Calculated properties

Task: estimate the transition-state theory with Eckart tunneling on ωB97M-V//ωB97X-D3(BJ) result for the gas-phase reaction MoOF4 + Si(NH2)(OSiH3)3 → Mo(NHSi(OSiH3)3)(OH)F4 (second reactant: a molecular model of an amino group on oxide; surface modeled: silicon oxynitride) (remark: not checked against measurements).
Answer: log10 P_rxn (per collision, T = 100 °C, high-pressure limit) -26.2, log10 P_rxn (per collision, T = 200 °C, high-pressure limit) -22.3, log10 P_rxn (per collision, T = 300 °C, high-pressure limit) -19.8 and log10 P_rxn (per collision, T = 400 °C, high-pressure limit) -17.9

Q: What does r2SCAN + transition-state theory with r2SCAN vibrations give for orthorhombic ZrAl in Cmcm, #63 (no deviation from stoichiometry) (remark: this method missed its lab check on diffusion in compounds; a lower path may exist)?
A: The diffusion activation energy Q of Al along [100] for net transport, not tracer diffusion, at 300 °C is 3.20 eV, the log10 of the mass-transport (non-tracer) diffusion coefficient of Al along the a axis in cm²/s at 100 °C is -44.2, the log10 of the mass-transport (non-tracer) diffusion coefficient of Al along the a axis in cm²/s at 300 °C is -29.1, the log10 of the mass-transport (non-tracer) diffusion coefficient of Al along the a axis in cm²/s at 400 °C is -24.9, the a-axis diffusion prefactor D_0 for net transport of aluminum, not tracer is 0.1 cm²/s and the activation volume ΔV* of the net-transport diffusion coefficient of Al along a (not the tracer coefficient) is 0.06 atomic volumes.